Calculated properties

crystal & space group & case & method & remark & closest fluorine–germanium distance, charge state 0 [Å] & off-center displacement of F (charge state 0) [Å] & closest fluorine–germanium distance, charge state -1 [Å] & off-center displacement of F (charge state -1) [Å] & closest fluorine–germanium distance, charge state -2 [Å] & off-center displacement of F (charge state -2) [Å] \\
\hline
diamond-cubic Ge & Fd-3m & F on Ge's site & DD-RSH-CAM & this charge state isn't settled & 1.80 & 1.14 & 2.00 & 1.37 & 1.81 & 1.40 \\